An O atom (bonded to 2 In and 1 Zn; 3.43 Å from the defect) at interstitial H (charge -1; as a hydroxyl; nearest metals In at 2.6 Å, In at 2.7 Å, Ga at 2.8 Å, In at 2.8 Å and In at 3.0 Å) in amorphous InGaZnO₄ cooled from the melt at 270 K/ps was studied in LAK on r2SCAN geometries (remark: such values missed their lab check; a learned potential made the glass; metals trap two of the electrons, and in HSE06 such forms are almost never as stable as charge +1; includes a lasting rearrangement of the glass), where its ¹⁷O C_Q equals 4.44 MHz.